- Ba2MgAl3Sn4 (P-4m2, no. 115): r2SCAN heat of formation -0.41 eV atom⁻¹
- Dy2OS2 (P2_1/c, no. 14): r2SCAN mean Bader charge on dysprosium atoms 2.05 e, mean Bader charge on oxygen atoms -1.41 e, mean Bader charge on sulfur atoms -1.34 e
- SrSnSi (C2/m, no. 12): r2SCAN heat of formation -0.46 eV atom⁻¹
- Cu(C3H4O3N)2·2H2O (P-1, no. 2): r2SCAN+rVV10 electric field gradient Vzz at N -8.46 ×10²¹ V/m², η of the EFG at N 0.84, N quadrupolar coupling constant CQ (absolute value) 4.18 MHz, highest pure quadrupole resonance frequency of nitrogen 4.01 MHz, electric field gradient Vzz at Cu -15.9 ×10²¹ V/m², η of the EFG at Cu 0.29